At the DFT (r2SCAN) level, AgPtMg₆ in R-3m shows an interband ε2 (0.5 eV) of 56, an interband ε2 (0.75 eV) of 24, an interband ε2 (1 eV) of 9.8, an interband ε2 (1.25 eV) of 9.5, an interband ε2 (1.5 eV) of 14 and an interband ε2 (2 eV) of 26. According to r²SCAN+U, Ti₂PuBaO₆ in P4/mmm has an interband ε2 (0.5 eV) of 6.2, an interband ε2 (0.75 eV) of 4.5, an interband ε2 (1 eV) of 1.1, an interband ε2 (1.25 eV) of 0.28, an interband ε2 (1.5 eV) of 0.68 and an interband ε2 (2 eV) of 0.43.